HSE03 run on Pt3GaO8 (R-3m, no. 166), mercury atom occupying a gallium lattice site (Hg_Ga), 1 in 4 finished: mean density of states in a window of roughly ±0.4 eV centred on E_F = 0.476 states/eV per atom
DFT (PBEsol) run on CrMnAs (P4/nmm, no. 129), magnesium atom occupying a manganese lattice site (Mg_Mn), 1 in 8 finished: a-axis lattice constant = 3.630 Å, lattice parameter c = 6.108 Å, average nearest-neighbor distance at the 9-coordinate dopant site = 2.686 Å, per-atom volume change ΔV/V_0 = 3.108 %
rVV10 run on HfZrS2Te2 (C2/m, no. 12), freestanding sheet, 3 layers finished: mean density of states in a window of roughly ±0.2 eV centred on E_F = 0.150 states/eV per atom
HSE06 hybrid DFT run on Pd3NiSi4 (Pm, no. 6), neutral vacant silicon site (Va_Si) (site 3 of 4), 32-atom cell finished: mean density of states in a window of roughly ±0.4 eV centred on E_F = 0.188 states/eV per atom